Simulation summary

KLiNd2Mo4O16 in C2/c by r2SCAN meta-GGA (remark: 4f levels left out) → calculated electronic band gap 3.71 eV